{"compound": "orthorhombic ordered Sn₀.₅Ge₀.₅Se", "space_group": "No. 47", "method": "DFT (PBEsol)", "E − E(C2/m ordering) [meV atom⁻¹]": 22.57}
{"compound": "monoclinic CNNbTa", "space_group": "No. 11", "method": "SevenNet-l3i5 (machine-learned potential)", "E − E(C2/m ordering) [meV atom⁻¹]": -1.389}
{"compound": "monoclinic Li₂O₃Ta", "space_group": "No. 15", "method": "RPA@r²SCAN", "E − E(C2/m ordering) [meV atom⁻¹]": 57.64}
{"compound": "triclinic HfSe₄Sn", "space_group": "No. 2", "system": "ordered, space group P1̄, 67% unlike pairs", "method": "rVV10", "E − E(C2/m ordering) [meV atom⁻¹]": 1.306}
{"compound": "triclinic BaRb₂S₄Zn₂", "space_group": "No. 1", "method": "BLYP", "remark": "doubtful: it includes the strain energy of another functional's geometry", "E − E(C2/m ordering) [meV atom⁻¹]": 28.03}
{"compound": "triclinic Nb₂PtS₆", "space_group": "No. 1", "method": "BEEF-vdW", "remark": "doubtful: it includes the strain energy of another functional's geometry", "E − E(C2/m ordering) [meV atom⁻¹]": -3.450}
{"compound": "triclinic CdMg₂O₄Zn", "space_group": "No. 2", "method": "rev-vdW-DF2", "remark": "doubtful: it includes the strain energy of another functional's geometry", "E − E(C2/m ordering) [meV atom⁻¹]": 3.981}
{"compound": "Li2SnI4", "space_group": "P1", "system": "P1 order with 62% unlike pairs", "method": "HSE12", "remark": "doubtful: it includes the strain energy of another functional's geometry", "E − E(C2/m ordering) [meV atom⁻¹]": -2.827}
{"compound": "monoclinic B₂CrV", "space_group": "No. 6", "method": "RPA@r²SCAN", "E − E(C2/m ordering) [meV atom⁻¹]": -6.663}
{"compound": "Cd5S2Se2Te", "space_group": "P1", "method": "DFT (r2SCAN)", "E − E(C2/m ordering) [meV atom⁻¹]": -2.132}
{"compound": "triclinic Br₂I₂OW", "space_group": "No. 1", "method": "rev-vdW-DF2", "E − E(C2/m ordering) [meV atom⁻¹]": 5.411}
{"compound": "triclinic IrNi₂PtSc₂", "space_group": "No. 2", "method": "HSE12s", "remark": "doubtful: it includes the strain energy of another functional's geometry", "E − E(C2/m ordering) [meV atom⁻¹]": 0.649}